DFT results

transition-state theory on PBEsol predicts that a single Ir adatom on Si(111), with one H on each top Si atom (remark: the same calculation in r2SCAN+rVV10 missed its lab check on barriers; the search for paths was incomplete; a saddle lies slightly off the traced path; it lies within the top layers, so is no ordinary adatom; the prefactor is assumed, and may be tenfold off) has a rate per path of hopping in the easiest direction (25 °C) of 0.050 s⁻¹, a rate per path of hopping in the easiest direction (100 °C) of 42 s⁻¹, a rate per path of hopping in the easiest direction (250 °C) of 100000 s⁻¹ and a rate per path of hopping in the easiest direction (400 °C) of 8e+06 s⁻¹. transition-state theory on r2SCAN+rVV10 predicts that Cu adatom (single) on Cu(111), top layer Cu_3Ga in composition (remark: not checked against measurements; the added element's arrangement is assumed; only a scale, as the barrier is under 3 kT) has a rate per path of hopping in the easiest direction (400 °C) of 9.8e+10 s⁻¹. transition-state theory on RPBE with PBEsol's prefactor predicts that a single Rh adatom on Ru(10-10) (remark: the same calculation in r2SCAN+rVV10 missed its lab check on barriers; the slab's magnetism may be an artefact) has a rate per path of hopping in the easiest direction (25 °C) of 150000 s⁻¹, a rate per path of hopping in the easiest direction (100 °C) of 5.1e+06 s⁻¹, a rate per path of hopping in the easiest direction (250 °C) of 2.9e+08 s⁻¹ and a rate per path of hopping in the easiest direction (400 °C) of 2.7e+09 s⁻¹. transition-state theory on RPBE with r2SCAN+rVV10's prefactor predicts that a single palladium atom on the (110) face of tungsten (remark: the same calculation in r2SCAN+rVV10 missed its lab check on barriers) has a rate per path of hopping in the easiest direction (25 °C) of 39000 s⁻¹, a rate per path of hopping in the easiest direction (100 °C) of 1.2e+06 s⁻¹, a rate per path of hopping in the easiest direction (250 °C) of 6.4e+07 s⁻¹ and a rate per path of hopping in the easiest direction (400 °C) of 5.7e+08 s⁻¹. transition-state theory on RPBE predicts that a single Mo adatom on the Co(0001) surface alloy with 25 at.% Al in the outermost layer (remark: not checked against measurements; a lower route may have been missed; the program warned about an electronic state; the added element's arrangement is assumed) has a rate per path of hopping in the easiest direction (25 °C) of 1.6e-06 s⁻¹, a rate per path of hopping in the easiest direction (100 °C) of 0.0075 s⁻¹, a rate per path of hopping in the easiest direction (250 °C) of 120 s⁻¹ and a rate per path of hopping in the easiest direction (400 °C) of 25000 s⁻¹. transition-state theory on PBEsol with r2SCAN+rVV10's prefactor gives an isolated Mo adatom on Ta(110) with 0.25 ML of Mo substituted into the surface layer (remark: not checked against measurements; the added element's arrangement is assumed) a rate per path of hopping in the easiest direction (25 °C) of 3.3e-07 s⁻¹, a rate per path of hopping in the easiest direction (100 °C) of 0.0021 s⁻¹, a rate per path of hopping in the easiest direction (250 °C) of 48 s⁻¹ and a rate per path of hopping in the easiest direction (400 °C) of 12000 s⁻¹. transition-state theory on r2SCAN+rVV10 with RPBE's prefactor predicts that a single oxygen atom on the (111) face of nickel (remark: this method missed its lab check on barriers) has a rate per path of hopping in the easiest direction (25 °C) of 370 s⁻¹, a rate per path of hopping in the easiest direction (100 °C) of 45000 s⁻¹, a rate per path of hopping in the easiest direction (250 °C) of 1.1e+07 s⁻¹ and a rate per path of hopping in the easiest direction (400 °C) of 2.2e+08 s⁻¹. transition-state theory on PBEsol predicts that an isolated Cu adatom on strained Rh(111) (in-plane ε_xx = ε_yy = −1.5%) (remark: not checked against measurements) has a rate per path of hopping in the easiest direction (25 °C) of 2.1e+10 s⁻¹ and a rate per path of hopping in the easiest direction (100 °C) of 5.2e+10 s⁻¹. transition-state theory on PBEsol with r2SCAN+rVV10's prefactor predicts that a single Sn adatom on Mo(110) (remark: the same calculation in r2SCAN+rVV10 missed its lab check on barriers) has a rate per path of hopping in the easiest direction (25 °C) of 130000 s⁻¹, a rate per path of hopping in the easiest direction (100 °C) of 3.6e+06 s⁻¹, a rate per path of hopping in the easiest direction (250 °C) of 1.6e+08 s⁻¹ and a rate per path of hopping in the easiest direction (400 °C) of 1.3e+09 s⁻¹. transition-state theory on PBEsol with r2SCAN+rVV10's prefactor gives a single bismuth atom on the (111) face of iridium (remark: the same calculation in r2SCAN+rVV10 missed its lab check on barriers) a rate per path of hopping in the easiest direction (25 °C) of 1.2e+08 s⁻¹, a rate per path of hopping in the easiest direction (100 °C) of 8.2e+08 s⁻¹, a rate per path of hopping in the easiest direction (250 °C) of 7.1e+09 s⁻¹ and a rate per path of hopping in the easiest direction (400 °C) of 2.3e+10 s⁻¹. transition-state theory on RPBE with r2SCAN+rVV10's prefactor predicts that a F monomer on bare TiN(100) (remark: the same calculation in r2SCAN+rVV10 missed its lab check on barriers; the program warned about an electronic state) has a rate per path of hopping in the easiest direction (25 °C) of 0.0010 s⁻¹, a rate per path of hopping in the easiest direction (100 °C) of 1.4 s⁻¹, a rate per path of hopping in the easiest direction (250 °C) of 5100 s⁻¹ and a rate per path of hopping in the easiest direction (400 °C) of 490000 s⁻¹. transition-state theory on rev-vdW-DF2 with r2SCAN+rVV10's prefactor gives a single Ru adatom on one-layer WSe2 (remark: the same calculation in r2SCAN+rVV10 missed its lab check on barriers) a rate per path of hopping in the easiest direction (25 °C) of 0.00018 s⁻¹, a rate per path of hopping in the easiest direction (100 °C) of 0.46 s⁻¹, a rate per path of hopping in the easiest direction (250 °C) of 3400 s⁻¹ and a rate per path of hopping in the easiest direction (400 °C) of 490000 s⁻¹. transition-state theory on PBEsol with r2SCAN+rVV10's prefactor gives a single nickel atom on the (111) face of aluminum (remark: the same calculation in r2SCAN+rVV10 missed its lab check on barriers) a rate per path of hopping in the easiest direction (25 °C) of 6.2e+10 s⁻¹ and a rate per path of hopping in the easiest direction (100 °C) of 1.3e+11 s⁻¹. transition-state theory on rev-vdW-DF2 predicts that a single Ta adatom on bare θ-TaN(0001), ending in Ta (remark: the same calculation in r2SCAN+rVV10 missed its lab check on barriers) has a rate per path of hopping in the easiest direction (25 °C) of 6.3e+08 s⁻¹, a rate per path of hopping in the easiest direction (100 °C) of 3e+09 s⁻¹, a rate per path of hopping in the easiest direction (250 °C) of 1.7e+10 s⁻¹ and a rate per path of hopping in the easiest direction (400 °C) of 4.6e+10 s⁻¹. transition-state theory on rev-vdW-DF2 predicts that a single Ir adatom on bare RuAl(110) (remark: the same calculation in r2SCAN+rVV10 missed its lab check on barriers) has a rate per path of hopping in the easiest direction (25 °C) of 9.4 s⁻¹, a rate per path of hopping in the easiest direction (100 °C) of 1800 s⁻¹, a rate per path of hopping in the easiest direction (250 °C) of 710000 s⁻¹ and a rate per path of hopping in the easiest direction (400 °C) of 2e+07 s⁻¹.